Calculated properties

We ran RPBE on the (0001) surface of BaRh [P-3m1] (slab: large) and found that its RPBE ΔE_ads(*H) is -0.63 eV.
We ran r²SCAN on Hf36RuSn18P17 [P-3m1] (no spin) and found that its calculated density is 10.28 g/cm³, its cohesive energy is 5.73 eV/atom and its electronic density of states at the Fermi level N(E_F) is 0.588 per eV per atom.